DFT results

Fe3GaAl2 intermetallic in No. 123 by vdW-DF-cx → density of states within about 0.2 eV of the Fermi level 1.109 states/eV per atom, spin polarisation near the Fermi level -72.13 %, largest spin moment on one atom 0.809 μB
Heusler MnCo2Si, +1% biaxial strain in the (001) plane by PBEsol → density of states within about 0.2 eV of the Fermi level 0.310 states/eV per atom, mean Fermi velocity 5.030 10⁵ m/s, spin polarisation near the Fermi level 98.21 %, largest spin moment on one atom 2.924 μB, energy relative to the unstrained cell 2.015 meV/atom, mean in-plane stress, positive in tension 3.107 GPa [expt.: unstrained MnCo2Si (Heusler, Fm-3m): ordered moment 3.57 μB (for Mn)]
Ti2TaMo3 in P3m1 by optB88-vdW → density of states within about 0.2 eV of the Fermi level 1.176 states/eV per atom
Si3Ge in No. 225 by SCAN+rVV10 (remark: doubtful: the k-mesh, or the interpolation on it, may be too coarse) → density of states within about 0.2 eV of the Fermi level 0.440 states/eV per atom, mean Fermi velocity 15.29 10⁵ m/s